First-principles data

| crystal | symmetry | theory | remark | ΔEf [eV atom⁻¹] |
|---|---|---|---|---|
| Hf3InO | Cmcm | DFT-LDA | doubtful: it includes the strain energy of another functional's geometry | -1.30 |
| ZnMoN2 | P-3m1 | r2SCAN meta-GGA | - | -0.10 |